{"compound": "a-InGaZnO4 (cooling rate 270 K/ps)", "system": "H atom (neighbours Zn at 1.79 Å (which has 4 O); nearest O at 2.00 and 2.31 Å) with the most spin in its sphere at interstitial H (charge 0; as H on metal; nearest metals Zn at 1.8 Å, Ga at 2.3 Å, Zn at 2.4 Å, Ga at 2.5 Å and Ga at 3.3 Å)", "method": "LAK on r²SCAN geometries", "remark": "a learned potential made the glass; the structure isn't a minimum in HSE06; this form is never the stable one in HSE06", "isotropic ¹H hyperfine coupling [MHz]": 1011, "principal ¹H hyperfine value (smallest in size) [MHz]": 1006, "principal ¹H hyperfine value (middle in size) [MHz]": 1012, "principal ¹H hyperfine value (largest in size) [MHz]": 1013}